Simulation summary

PBEsol run on hexagonal Pt2SnU (No. 194) finished: net spin moment = 0.3 μ_B/atom
r2SCAN run on hexagonal CuNi5 (No. 187), (11-20) slab, 4.9-Å-thick slab finished: γ_surf = 2.3 J/m²
r2SCAN+rVV10+SOC run on orthorhombic ordered ZnS0.625Se0.375 (No. 25), V_Se[0] center (site 2 of 2), supercell size: 32 atoms, reference: pure elements finished: defect formation energy = 3.7 eV
PBEsol run on monoclinic As3Be2PSi2 (No. 5) finished: CBM effective mass = 0.35 m_0
LDA run on tetragonal GeO2, Ru_Ge center, site fraction 1/8 finished: total spin moment per cell = 2 Bohr magnetons, highest spin moment of any atom = 1.326 Bohr magnetons
r2SCAN run on Ag6Sn5 (C2/m), neutral Sn vacancy (4-fold site), 33-atom cell finished: D(E) averaged from about 0.4 eV below to about 0.4 eV above EF = 0.342 states/eV per atom
r2SCAN run on stannite Cu2GeS4Zn (No. 121), Co_Ge center, site fraction 1/4 finished: lattice parameter a = 5.269 Å, lattice constant c = 10.60 Å, mean distance between the dopant and its 4 nearest neighbours = 2.221 Å, per-atom volume change ΔV/V0 = -0.676 %
MS-B86bl run on orthorhombic C4CsO4Rb3 (No. 38) finished: formation energy per atom = -0.8 eV/atom